First-principles data

Compound, Symmetry, Case, Functional, Remark, Result
"decomposition of SiHCl3* to SiCl3* + H* on Ru/Si-terminated RuSi(110) in the CsCl structure type, preloaded with 7.2 Cl/nm²", -, 0.97 nm² cell, harmonic transition-state theory on RPBE//rev-vdW-DF2, "the layer rearranges into a higher form than its reference, and a lower one may exist; a lower path may have been missed; DFT didn't follow the whole path; may be too fast, as any rise to the separated fragments isn't counted; the reactant is unbound in this method, so this means little", decadic logarithm of the forward rate coefficient in s⁻¹ at 200 °C -10.3; decadic logarithm of the forward rate coefficient in s⁻¹ at 300 °C -6.5; decadic logarithm of the forward rate coefficient in s⁻¹ at 400 °C -3.7
[Pb(H3SiO4)(H2O)3]⁺(aq) = [Pb(H3SiO4)(OH)(H2O)2](aq) + H⁺(aq), -, "ligand, in any protonation state: silicate", LC-ωPBE-D3(BJ)/SMD//B3LYP-D4 with no outer waters and a literature proton hydration energy, the same calculation in ωB97M-V/SMD missed its lab check; the method's mean absolute error on like measurements is 4.1 log units, acid dissociation constant (pKa) at 25 °C 8.7
HfO2, Pca21, "Zr on Hf's site next to interstitial O, charge +1, spin 1/2, about C1 symmetry", r2SCAN on HSE06 geometries, this charge is never the stable one; the electron may be partly the host's own, spin population summed over all Hf atoms -0.01 electrons; spin population summed over all O atoms 1.01 electrons; spin population summed over all Zr atoms -0.01 electrons
Ir(C2H4)2Cp adsorbed on Ir(111) precovered with 5.6 NH per nm², -, 1.61 nm² cell, r2SCAN+rVV10//rev-vdW-DF2, the same calculation in rev-vdW-DF2 missed its lab check on clean surfaces; the search may have missed a lower arrangement of the layer, formation energy (against Ir(C2H4)2Cp(g)) -1.12 eV
gas-phase dissociative electron attachment e⁻ + SbCl2(NEt2) → SbCl2⁻ + NEt2, -, -, ωB97M-V//ωB97X-D3(BJ), not checked against measurements; a ground state's spin is unsure, 0 K thermochemical limit for the reaction 0.47 eV
diamond cubic elemental silicon, "Fd-3m, no. 227", "Bi_Si–V_Si center, in its lowest form at each charge", DD-r2SCAN, the spin is unsure, "min eig(Pij), elastic dipole tensor, q = -1, EF − E_VBM = 0 (positive for expansion) -0.9 eV; P2 (principal elastic dipole components ordered P1 ≤ P2 ≤ P3, positive = expansive), q = -1, EF = E_VBM -0.9 eV; largest elastic dipole eigenvalue at charge -1, Fermi energy at the valence-band maximum (positive if the lattice expands) 0.0 eV"
"the aqueous cleavage of the Si-C bond of SiF3-C2H5 (a cluster model of a low-k film, as made or after a plasma) by acid hydrolysis with H3O⁺", -, "3 further explicit waters, etchant at 1 mol/L, associative path", DLPNO-CCSD(T)/CBS//B3LYP-D4 plus ωB97M-V/SMD solvation, "this method missed its lab check; probably too high, as the hydronium must stay beside the bond", ΔG‡ at 25 °C (maximum rise in G from the reactants or any prior minimum) 195.4 kJ/mol; log10 of the Eyring rate constant per bond (s⁻¹) at 25 °C and 1 M etchant -21.4
germanium, "Fd-3m, no. 227", "ordered alloy with Zn on 1 of 16 Ge sites, neutral Ge15Zn cell of symmetry F-43m, in shear on (111) along [11-2], other stresses relaxed", r2SCAN, -, Ge-Zn bond length (most elongated bond of this type) under a shear strain of 17.5% 2.438 Å; Ge-Zn bond length (most elongated bond of this type) under a shear strain of 21% 2.455 Å; Ge-Zn bond length (most elongated bond of this type) under a shear strain of 24.5% 2.470 Å; Ge-Zn bond length (most elongated bond of this type) under a shear strain of 28% 2.488 Å; Ge-Zn bond length (most elongated bond of this type) under a shear strain of 31.5% 2.510 Å; Ge-Zn bond length (most elongated bond of this type) under a shear strain of 35% 2.537 Å
NbC, Fm-3m, "dissolved Be, rich limits set by the pure elements or spontaneous vacancies, ignoring other compounds", optB86b-vdW on r2SCAN geometries, not checked against measurements; this route is in doubt, "activation energy for interstitial diffusion at equilibrium under Nb-rich conditions, referenced to the most stable site 3.50 eV; activation energy for interstitial diffusion at equilibrium under C-rich conditions, referenced to the most stable site 3.37 eV"
wurtzite InN, P63mc, Re on In's site, DD-RSH-CAM, -, distance between Re and its nearest neighbor N in the +4 charge state 1.81 Å; Re dopant offset from the lattice site at q = +4 0.01 Å
amorphous phase of In-Ga-Zn-O with 2:1:2 cation stoichiometry, -, "In atom (neighbours O at 2.11, 2.14, 2.20, 2.23 and 2.37 Å; H at 1.92 Å; nearest metal Zn at 2.96 Å; 1.92 Å from the defect) at an O vacancy holding one H (charge -1; as H on metal; the missing O was bonded to 3 In and 1 Ga; nearest metals Ga at 1.8 Å, In at 2.2 Å, In at 2.4 Å, In at 2.5 Å and Ga at 3.4 Å)", r2SCAN ΔSCF, "not checked against measurements; a learned potential made the glass; it may ionize in a larger cell; metals trap two of the electrons, and in HSE06 such forms are almost never as stable as charge +1; without the cell's charged background, about 0.2 eV higher per unit of positive charge", core-electron binding energy shift ΔCEBE of In 3d from the In mean in the defect-free film -0.39 eV
"SiO2(101) (α-cristobalite, 4.9 single silanols/nm²)", -, "band of the Si-O stretch of OH bonded to Si (mixed with the motion of the slab's own bonds; 5 modes per cell) at the reacting site after the step O-SiMe3* + Al2Me6 → O-Al2Me5* + SiMe4 (earlier: SiMe3(NMe2) binds at O-H and loses NMe2 as HNMe2), 1.6 nm² cell", PBEsol, the product may have lower forms, average length of the stretching bonds 1.629 Å
individual Si atom on a suspended single-layer h-BN membrane with an isolated boron monovacancy, -, -, r2SCAN+rVV10, "r2SCAN+rVV10 missed the one such barrier measured; only between two bound sites, not for getting free; leaving the opening costs more", penetration barrier through the sheet from the landing site 2.26 eV
(10-10) LaCl3, -, "reaction LaBr* + Cl* + HBr(g) → LaBr2* + HCl(g) at a top La atom (originally bonded to 8 Cl), 1.96 nm² cell", rev-vdW-DF2//r2SCAN+rVV10, not checked against measurements, ΔE_rxn for the ligand-uptake step -0.07 eV
LiNbO3-type lithium metatantalate, -, point defect Be_Ta, HSE06, this charge state isn't settled, distance between Be and its nearest neighbor O in the +3 charge state 1.53 Å; Be dopant offset from the lattice site at q = +3 1.42 Å; distance between Be and its nearest neighbor O in the +2 charge state 1.54 Å; Be dopant offset from the lattice site at q = +2 1.30 Å; distance between Be and its nearest neighbor O in the +1 charge state 1.59 Å; Be dopant offset from the lattice site at q = +1 0.92 Å
CoSi2, Fm-3m, "Ni migration by the vacancy mechanism, starting from Ni on Si's site and a vacancy of Si, whose lowest pair has Ni moved to Co's site", PBEsol on r2SCAN geometries, not checked against measurements; an upper bound; a lower path may be missing; activation energies built on it missed their lab check, "activation energy for migration in three dimensions 1.79 eV; highest saddle-point energy for solute jumps, relative to the most stable solute–vacancy pair 1.20 eV"
the aqueous cleavage of the In-O bond of In(OH)2(H2O)-OSi(OH)3 (a cluster model of a silicate of In) by H3PO4, -, "3 further explicit waters, etchant at 1 mol/L, a path on which the metal first binds the new group", ωB97M-V/C-PCM//B3LYP-D4, "this method missed its lab check; the metal has fewer neighbors than in many solids, so may react far more easily than its film; the metal may hold too few waters; ωB97M-V's barriers on metals are below measured ones; forms with a further bridge, which can be much lower, were left out", ΔG‡ at 25 °C (maximum rise in G from the reactants or any prior minimum) 36.1 kJ/mol; log10 of the Eyring rate constant per bond (s⁻¹) at 25 °C and 1 M etchant 6.5
molybdenum substituted for nickel at the coincidence-site-lattice (CSL) interface of NiAl(110) and Ru(0001), -, "one solute atom per 0.93 nm², matched at 8:15 surface cells, rotated by 30°, Ru strained by -0.2% and -2.2%", PBEsol, "not checked against measurements; an idealized interface, with no sites tried inside the Ru", "segregation energy at the most stable site, relative to a substitutional site in bulk NiAl (negative = favorable segregation) -0.69 eV"
Ti2CN, I41/amd, "Cl trapped at a vacancy of N, Cl next to 6 Ti and 8 C and 4 N, including the vacancy's formation, Cl taken from Cl2 gas, removed N referred to the pure element", r2SCAN+rVV10 on rescaled r2SCAN geometries, not checked against measurements, solution energy E_sol excluding zero-point energy 3.43 eV; zero-point-corrected dissolution energy (zero-point term from r²SCAN) 3.48 eV
Mg at the Ir(111)/α-Al2O3(0001) coincidence interface with Al-terminated α-Al2O3, -, "one solute atom per 0.77 nm², matched at 3:1 surface cells, rotated by 30°, Al2O3 strained by -1.1% and -1.1%", r2SCAN, "this method missed its lab check; an idealized interface, with no sites tried inside the Al2O3; the cell's two interfaces act on each other across the thin layer", "solute-induced change in the work of separation per solute atom in the Rice-Wang model, solute on the Ir side after fracture (negative = embrittling) -0.17 eV; solute-induced change in work of separation, with the solute on the Ir side after fracture -0.04 J m⁻²"
Hf0.5Zr0.5O2-on-SiO2 dielectric stack on the (001) surface of silicon, -, O atom (bonded to 3 Si at 1.77 to 1.82 Å; 4.4 Å from the defect's centre; at the Si/SiO2 interface at the channel's lower face) at an O vacancy (charge +2; 2.3 Å into the amorphous SiO2 from the SiO2/Hf0.5Zr0.5O2 interface nearest the channel's lower face) in a stack, r2SCAN ΔSCF on HSE06 geometries, atoms' shifts narrowly missed their lab check; one small model of the interface; includes a wider rearrangement of the stack; atoms move off their sites, O 1s core-level shift relative to the mean binding energy inside the defect-free amorphous SiO2 on the channel's upper face 0.93 eV
pristine molybdenum (110) substrate, -, "surface Mo atom (bonded to 10 Mo, and to 2 C and Ru of the adsorbate; 0.2 Å above the adsorbate-free surface's top heavy atom) beside intact adsorbed RuCp2, coverage 0.89 per nm²", PBEsol ΔSCF on r2SCAN+rVV10 geometries, "its lab check passed, but had no case like this; partly dissociated, with a bond stretched by over 18%", "EB(Mo 3d5/2) (EF = 0, calibrated to one experimental line) 228.07 eV; EB(Mo 3d5/2) − EB(substrate Mo 3d5/2) 0.17 eV"
wurtzite beryllium monoxide, -, "N hopping between interstitial positions, path: the lowest for long-range travel, charge -3", r2SCAN, not checked against measurements, "lowest eigenvalue of the saddle-point elastic dipole tensor relative to the orientation-averaged ground state (positive for lattice expansion) -2.2 eV; second-largest eigenvalue of the migration dipole tensor P_sad − ⟨Pgs⟩, ground state averaged over its orientations, positive sign for dilation 5.7 eV; largest eigenvalue of ΔPij = Pij(saddle) − ⟨Pij(ground state)⟩ averaged over orientations (positive for lattice expansion) 12.2 eV"
"Mg_3 on TiN(111):NH, with NH in all sites of the next N layer", -, unreacted with the surface, PBEsol, the same calculation in r2SCAN+rVV10 missed its lab check; an idealized termination, energy change on going from the flat-lying to the heaped or upright form 0.85 eV
cubic Zn4SeS3, "P-43m, no. 215", "point defect Ir_Zn, an ordered alloy", r2SCAN with HSE06 band edges, a charge may not be stable, lowest stable defect charge state -2 e
amorphous Ga-Zn oxide (Ga:Zn = 1:1), -, "Ga atom (neighbours O at 1.81, 1.88, 1.89, 2.04 and 2.08 Å; nearest metal Ga at 2.87 Å; 4.92 Å from the defect) at an O vacancy holding one H (charge 0; as H on metal; the missing O was bonded to 2 Ga and 1 Zn; nearest metals Ga at 1.7 Å, Ga at 1.9 Å, Zn at 2.3 Å, Zn at 3.0 Å and Zn at 3.3 Å)", HSE06 on r2SCAN geometries, not checked against measurements; a learned potential made the glass; it may ionize in a larger cell; this method's Ga and In couplings were 30 to 70% too small in two measured radicals; the isotropic part lacks core polarization; this form is never the stable one in HSE06, a_iso for ⁶⁹Ga 153 MHz; smallest-magnitude principal value of the ⁶⁹Ga hyperfine tensor 149 MHz; gallium-69 principal hyperfine parameter A of intermediate magnitude 149 MHz; principal ⁶⁹Ga hyperfine coupling constant of largest magnitude 162 MHz
perovskite SrZrO3 with 2 Na for Sr and 1 O vacancy in 8 formula units, -, "lowest arrangement found, stress-free, space group Pm, pseudocubic axes a ≤ b ≤ c", r2SCAN+rVV10, not checked against measurements; includes local shifts around the defects, mean polar displacement Δ_Zr along a 0.023 Å; b component of the average Zr polar displacement 0.014 Å; mean Zr polar displacement along the c axis 0.000 Å
"Zn2SnO4 (P4122):Ga_Zn 12.5%, 3.1×10²¹ cm⁻³", -, "periodic array of neutral dopants, site beside 6 O, at the undoped r2SCAN lattice, site symmetry 2, no spin-orbit coupling", LAK on r2SCAN geometries, "the same calculation in HSE06 missed its lab check; another form is close in energy, and other methods may prefer it", "calculated ΔEg (undoped host, same electron density, jellium background) -0.020 eV; optical band gap widening (undoped host, same electron concentration, jellium background) 1.897 eV; optical mass of the pristine host at the same free-electron density with compensating jellium 0.571 m0; unscreened Drude plasma energy with the dopants replaced by jellium at the same free-electron density 2.73 eV"
"O vacancy near the SiO2/Al0.25Ga0.75N interface, polar faces of Al0.25Ga0.75N", -, "5.9 Å into the amorphous SiO2 from interface 1, the metal face, (0001), of Al0.25Ga0.75N against SiO2, total charge 0, reaction: among the atoms of Si-Si + a free H atom, a step that forms Si-H", r2SCAN+rVV10, one path at one site in one model; a more direct path may be much lower; a doubtful saddle; no saddle lies above both ends; not checked against measurements, ETS vs. neutral site + free H atom -0.13 eV
orthorhombic nickel monosilicide, "Pnma, no. 62", "randomly placed Sn atoms on Si sites, 3.1 per 100 lattice sites, or 6% of the Si sites", PBEsol, -, density 6.34 g/cm3; (V − V_perfect)/V_perfect at equal number of lattice sites (uncertainty ≥ 0.5 pp) 2.3 %
orthorhombic disilicon dinitride oxide, "Cmc2_1, no. 36", "C_N–O_N center, charge +1, spin 1/2, about C1 symmetry, nucleus: O with 2 Si at 1.61 to 1.63 Å, 2.76 Å from the atom with the most spin", HSE06, -, a_iso(¹⁷O) -17.9 MHz; electron–nuclear dipolar coupling constant T for ¹⁷O (A∥ = A_iso + 2T) -3.27 MHz; nuclear quadrupole coupling constant of ¹⁷O -5.18 MHz; η 0.13; net spin within the atom's Voronoi cell 0.021 electrons; site-projected net spin of s character (PAW sphere) 0.002 electrons
m-HfO2(001) on a-SiO2, -, O atom (bonded to 2 Si at 1.58 to 1.70 Å with an angle of 133°; 3.1 Å from the defect's centre; 2.8 Å into the amorphous SiO2 from the interface) at an O vacancy with added 2 F (charge -2; 0.2 Å into the amorphous SiO2 from the interface) in a stack, r2SCAN ΔSCF on HSE06 geometries, atoms' shifts narrowly missed their lab check; one small model of the interface; atoms move off their sites; includes this model's interface dipole, O 1s binding energy shift with respect to the average peak position within the monoclinic HfO2 without the defect -0.60 eV